DFT results

- ferroelectric lithium metaniobate, interstitial Ar (Ar_{i}): DFT-HSE06 (remark: the guest may have taken a host atom's site) d_NN(Ar–Li) at q = +4 2.26 angstrom, d_NN(Ar–Li) at q = +2 2.21 angstrom, d_NN(Ar–O) at q = 0 2.41 angstrom